Computed values

Compound; Space group; Functional; Resistivity × MFP, worst axis [×10⁻¹⁶ Ω m²]
Sr2Cu4AgSb3; P-4m2; r2SCAN; 52.9
PdCuAu; I4mm; r2SCAN; 11.1
TmNi3Ga2; P6/mmm; r2SCAN; 41.1
Ni3GaAl2; P4/mmm; r2SCAN; 8.56
La5SnBi4; I4/m; r2SCAN+rVV10; 46.0
Y6BSe3S2; C2/m; r2SCAN; 28.4
LaPt2In; R-3m; r2SCAN; 20.8
Zr4Ru2In5; P2/m; r2SCAN; 28.6